Simulation summary

1. hydroxylated wurtzite ZnO(0001), with 5.6 bridging OH per nm², surface O atom (bonded to Zn, and to Sn of the adsorbate; accepting an H bond from O; 0.5 Å above the adsorbate-free surface's top heavy atom) beside the adsorbed product of the step O-Sn(iPr)(NMe2)2* + H2O → O-Sn(iPr)(NMe2)(OH)* + HNMe2 (earlier: Sn(iPr)(NMe2)3 binds at O-H and loses NMe2 as HNMe2), coverage 0.92 per nm²: r2SCAN ΔSCF on r2SCAN+rVV10 geometries (remark: its lab check passed, but had no case like this; the slab has an unscreened polarization field; the product may have lower forms) final-state (screening) part of the O 1s shift (relative to the substrate's own line) 0.07 eV